Calculated properties

* rutile SnO2, -1.5% equibiaxial strain in (001), other strain components zero: HSE03 calculated band gap 2.82 eV; vs experimental value: unstrained SnO2 (P42/mnm): band gap = 3.5 eV (approximate)